First-principles data

Li2O2 [P-62m], conduction electrons / HSE06+SOC / Seebeck coefficient at 900 K (doping 1e+18 per cm³): -806 μV/K / Seebeck coefficient at 900 K (doping 1e+19 per cm³): -608 μV/K / Seebeck coefficient at 900 K (doping 1e+20 per cm³): -411 μV/K / Seebeck coefficient at 900 K (doping 1e+21 per cm³): -221 μV/K
KTi2F7 [P2/m] / r2SCAN+U and HSE06 / strongest infrared line: 499 cm-1 / strongest infrared line's intensity: 1010 km/mol / total infrared intensity: 3957 km/mol / highest polar longitudinal frequency: 662 cm-1
Sr2GaSiP [P21/m], at 300 K / r2SCAN+rVV10 / cubic forces at classical thermal displacements percent of harmonic: 20 / four phonon percent of heat carrying phonons scattering: 9 / tunnelling percent of conductivity: 3
Ba2SrTi2O7 [I4/mmm], conduction electrons / r2SCAN+SOC / Seebeck coefficient at 300 K (doping 1e+18 per cm³): -520 μV/K / Seebeck coefficient at 300 K (doping 1e+19 per cm³): -323 μV/K / Seebeck coefficient at 300 K (doping 1e+20 per cm³): -142 μV/K / Seebeck coefficient at 300 K (doping 1e+21 per cm³): -28 μV/K